{"formula": "L12 TiCo3", "sg": "Pm-3m", "case": "(111) surface, 8.2 Å film", "xc": "DFT (PBEsol)", "electronic DOS in a window of about ±0.2 eV centered on the Fermi energy [states/eV per atom]": 1.093, "spin polarisation of the electronic states near the Fermi level [%]": -47.56, "highest spin magnetic moment among all atomic sites [μB]": 1.242}
{"formula": "LaSe", "case": "(110) film, about 8 Å thick, with Lu for the outermost La", "xc": "WC", "electronic DOS in a window of about ±0.2 eV centered on the Fermi energy [states/eV per atom]": 0.647}
{"formula": "monoclinic MoTaO4", "sg": "Pm, No. 6", "case": "2D form, N = 2 layers", "xc": "DFT-LDA", "electronic DOS in a window of about ±0.2 eV centered on the Fermi energy [states/eV per atom]": 0.301}
{"formula": "Li4Ag2PbBi", "sg": "R3m", "case": "(11-20) surface, 4.7 Å film", "xc": "PBE+D3(BJ)", "electronic DOS in a window of about ±0.2 eV centered on the Fermi energy [states/eV per atom]": 0.358}
{"formula": "WRu", "sg": "R-3m", "case": "(11-20) surface, 4.1 Å film", "xc": "DFT (PBE)", "electronic DOS in a window of about ±0.2 eV centered on the Fermi energy [states/eV per atom]": 0.994}
{"formula": "orthorhombic MoIrO5", "sg": "Amm2, No. 38", "case": "(110) slab, 4.1 Å thick layer", "xc": "SCAN", "remark": "doubtful", "electronic DOS in a window of about ±0.2 eV centered on the Fermi energy [states/eV per atom]": 0.100}
{"formula": "NiSn", "sg": "Pnma", "case": "(100) surface, 8.8 Å film", "xc": "DFT (PBEsol)", "remark": "doubtful", "electronic DOS in a window of about ±0.2 eV centered on the Fermi energy [states/eV per atom]": 0.652}
{"formula": "TaMoS4", "sg": "C2/m", "case": "sheet, 2 layers", "xc": "PBE+D3(BJ)", "electronic DOS in a window of about ±0.2 eV centered on the Fermi energy [states/eV per atom]": 0.465}
{"formula": "tetragonal RhLaGe3", "sg": "I4mm, No. 107", "case": "(100) slab, 8.8 Å thick layer", "xc": "r2SCAN meta-GGA", "electronic DOS in a window of about ±0.2 eV centered on the Fermi energy [states/eV per atom]": 0.457}
{"formula": "NbCo3", "sg": "P63/mmc", "case": "(0001) surface, 4.1 Å film", "xc": "DFT (PBEsol)", "electronic DOS in a window of about ±0.2 eV centered on the Fermi energy [states/eV per atom]": 1.962}
{"formula": "orthorhombic VZrP", "sg": "Pnma, No. 62", "case": "(100) slab, 9.8 Å thick layer", "xc": "r2SCAN meta-GGA", "electronic DOS in a window of about ±0.2 eV centered on the Fermi energy [states/eV per atom]": 0.601}
{"formula": "orthorhombic Mo2Nb", "sg": "Fmmm, No. 69", "case": "(010) slab, 9.0 Å thick layer", "xc": "r2SCAN meta-GGA", "electronic DOS in a window of about ±0.2 eV centered on the Fermi energy [states/eV per atom]": 0.729}